Crystal, Symmetry, System, Method, Remark, Result
Y2HfO5, "Cmcm, #63", (0 2 3)-oriented surface, DFT (r2SCAN), -, specific surface energy 1.14 J m⁻²
Zr3Ta2O11, "C2, #5", -, hybrid DFT (HSE06), -, calculated minimum vertical gap between the valence and conduction bands 5.03 eV
Pb4Bi3, "P6_3/m, #176", -, r2SCAN+rVV10, -, enthalpy of formation 0.06 eV/atom
orthorhombic Sb2Se3, Pnma, -, "HSE06 with spin-orbit coupling where it matters, averaged at 300 K, over all directions", -, direction-averaged hole mass from HSE06 0.93 m_0
SmMoO3, "Pnma, #62", -, r2SCAN+U, -, calculated density 7.63 g/cm3
LaCo3O6, "C2/m, #12", -, DFT (r2SCAN), -, calculated density 5.92 g/cm3; energy above the convex hull of competing phases -11 meV atom⁻¹; cohesive energy Ec 5.47 eV/atom
Cs4Pt, "Cmcm, #63", -, DFT (r2SCAN), the magnetic order is undecided, net spin moment 0.04 μ_B/atom
Ag3Ge15O26, "Pm, #6", (0 0 1)-oriented surface, DFT (r2SCAN), -, specific surface energy 0.17 J m⁻²
LaCuZnSb2, "P3m1, #156", -, hybrid DFT (HSE06), -, net spin moment 0.00 μ_B/atom
Ag2SiAs2, "I-42d, #122", (1 1 2)-oriented surface, DFT (r2SCAN), may be polar, specific surface energy 0.67 J m⁻²
BaAl2Ge2, "Pnma, #62", temperature: 300, "Boltzmann equation in PET-MAD, on a structure that the potential relaxed and DFT didn't", -, "average lattice thermal conductivity at 300 K from the Boltzmann transport equation with a machine-learned potential 4.25 W/(m·K); κL along the highest-κL direction (BTE, MLIP, 300 K) 6.50 W/(m·K); smallest eigenvalue of κ_lat (ML potential, phonon BTE, T = 300 K) 2.94 W/(m·K); lattice thermal conductivity anisotropy ratio κ_max/κ_min at 300 K (BTE, machine-learned potential) 2.21; Tr(κL)/3 of the isotope-pure crystal at 300 K from the phonon Boltzmann equation with an ML interatomic potential 4.45 W/(m·K); MLIP-predicted mean relative line width of the phonon modes at 300 K from the Peierls-Boltzmann equation 0.84 %"
Cu3VO4, "I-42m, #121", -, DFT (r2SCAN), -, atomic volume 11.5 Å^3/atom
Nb5GaSn2, "I4/mcm, #140", -, "r2SCAN, with independent particles", -, k_film(193 nm) 2.07; film RI at 193 nm 2.08; thickness giving an optical density (OD) of 3 at a wavelength of 193 nm 51 nm
ZnAl2GeSb4, "Pmn2_1, #31", -, r2SCAN+rVV10, -, "largest eigenvalue of κ_lat (r2SCAN, phonon BTE, T = 300 K) 23.38 W/(m·K)"
CaTiAu2Sn2, I-42d, -, DFT (r2SCAN), -, calculated density 8.69 g/cm3; energy above the convex hull of competing phases 4 meV atom⁻¹; cohesive energy Ec 3.94 eV/atom
ScW2C3, "C2/m, #12", -, DFT (r2SCAN), -, bulk modulus B 311 GPa